First-principles data

Formula & System & Functional & Remark & Favoured charge state with the Fermi energy at the 4H-SiC VBM [e] & Stable charge state at the CBM of 4H-SiC [e] \\
\hline
V_Si near the interface of 4H-SiC with SiO$_{2}$ on both polar c-plane faces & in 4H-SiC, 6.4 Å from C-face SiO$_{2}$/4H-SiC(000-1) interface 2, site coordinated by 4 C & TASK & one site in one model; shallow levels aren't counted; the defect moves or rebonds away from this site & 2 & -4 \\